cubic AlIn3Sb4 (space group P-43m, cubic) by PET-OMat-S+D3(BJ) (machine-learned potential) -> mean atomic volume 33.5 Å3/atom
tetragonal Pb2ZrCGe2 (space group I-4m2, tetragonal) by SevenNet-0 (machine-learned potential) (remark: doubtful: it relaxed to a cell whose proportions differ from the given one's by over 8%) -> E_f 0.79 eV atom⁻¹